Compound & Symmetry & Functional & Result \\
\hline
PtH2Br4 & P-1 & HSE06 & calculated bandgap energy 2.76 eV \\
K5V3F14 & Cccm, orthorhombic & r²SCAN+U & G 19.6 GPa; E-modulus 49.6 GPa; ν 0.26; mass per unit volume 3.03 g/cm3; bulk modulus (K) 34.4 GPa; universal anisotropy factor A_U 0.38 \\
MnTaV2O8 & Cmmm, orthorhombic & r²SCAN+U & atomic volume 10.4 Å^3/atom \\
Rb2Hf(PO4)2 & P-3, trigonal & r²SCAN shifted to the HSE06 gap & direct-transition absorption onset at α = 1 × 10⁴ cm⁻¹ 6.98 eV; calculated E_onset − E_g 0.42 eV; direct-transition absorption onset at α = 10 × 10⁴ cm⁻¹ 7.15 eV; direct contribution to the absorption coefficient at 589 nm 0.00 per μm; theoretical maximum power conversion efficiency of a 0.5 μm thick solar cell from direct absorption 0.0 % \\
C4N5S3Cl3 & P21/m & r²SCAN+rVV10 & electron DOS effective mass 5.6 m0; effective density of states in the conduction band at room temperature 3.3e+20 cm⁻³; splitting between the lowest and second-lowest conduction bands 0.13 eV; effective hole mass 1.9 m0; hole DOS effective mass 2.3 m0; N_V (300 K) 8.5e+19 cm⁻³ \\
La2AuGe3 & C2/m, monoclinic & r2SCAN & real relative permittivity (n² − k²) at 633 nm 4.2; dielectric loss factor ε″ at 633 nm wavelength 20 \\
Y2Co(SO4)2(TeO3)2 & P-1 & r²SCAN+U & elastic stiffness C11 104 GPa; elastic stiffness C12 22.6 GPa; elastic stiffness C13 38.8 GPa; elastic stiffness C22 104 GPa; elastic stiffness C23 37.3 GPa; elastic stiffness C33 79.8 GPa \\
C28H22Br4O4 & P-1, triclinic & r²SCAN+rVV10 shifted to the HSE06 gap & direct-transition absorption onset at α = 10 × 10⁴ cm⁻¹ 1.36 eV; theoretical maximum power conversion efficiency of a 0.5 μm thick solar cell from direct absorption 29.1 % \\